Crystal; Space group; System; Theory; Remark; Effective mass of electrons [m_0]
Pb₂ScBiO₆; R3̄; -; GGA-PBEsol; -; 0.54
Ga4Al4Te3SeS4; P3m1; -4.5% uniaxial strain along [11-20]; r2SCAN+D3(BJ); -; 0.52
boron subarsenide (B₆As); -; +0.75% shear strain between [0001] and [11-20]; MS2; doubtful; 0.33
GaAl₃As₂P₂; Pm; -; vdW-DF2; doubtful; 0.22
Rb₂PdS₂; Cmc2₁; -; vdW-DF-C09; -; 0.81
C₇Br₉N; Fdd2; -; MS1; doubtful; 3.55
C₇H₈Cl₂O₄; C2; -; rVV10; doubtful; 5.10
KAlSe₂; I4/mcm; +2.4% biaxial strain in the (001) plane; HLE17; -; 0.30
In2Al3AsP4; R3m; -1.6% biaxial strain in the (0001) plane; r²SCAN; -; 0.34
COS (carbon oxysulfide); R3m; +2% biaxial strain in the (10-10) plane, other dimensions held; rVV10; -; 1.48
ScAu₃O₆; P1̄; -; SCAN+rVV10; -; 1.49
CB₄Cl₆O; R3m; +4.5% shear strain between [0001] and [11-20]; rVV10; doubtful: the result may have an error that comes from the set-up or the analysis; 2.63